With r2SCAN, we obtain for NiIrSn2 [P-3m1, No. 164] a formation energy of -0.25 eV per atom.
Calculations on Ba16OTe15 [R3m, No. 160] with r²SCAN+rVV10 yield a formation energy of -2.11 eV per atom.
Calculations on Ti2ReN4 [P4/nmm, No. 129] with PBEsol yield a formation energy of -1.01 eV per atom.
Calculations on Hf3NbO [Pm-3m] with r2SCAN yield a formation energy of -1.08 eV per atom.
Calculations on BiMg2TaO6 [R3, No. 146] with r2SCAN yield a formation energy of -2.57 eV per atom.
Calculations on NaCrGe2O6 pyroxene with r²SCAN+U yield a formation energy of -2.09 eV per atom.
With HSE06, we obtain for Cd4Si2O7F2 [P2_1/c, No. 14] a formation energy of -2.10 eV per atom.
Calculations on ScCo2NiB [P4/mmm, No. 123] with r2SCAN yield a formation energy of -0.34 eV per atom.
Calculations on GeNb6O16 [P-1, No. 2] with r2SCAN yield a formation energy of -2.75 eV per atom.
With r2SCAN, we obtain for NaTa12Nb4W5Te2 [P4/mmm, No. 123] a formation energy of -0.12 eV per atom.
Calculations on BaW30Al4Ge2B32 [Cmmm, No. 65] with r2SCAN yield a formation energy of -0.34 eV per atom.
With HSE06, we obtain for BaSr2BiI3 [P4/mmm] a formation energy of -1.66 eV per atom.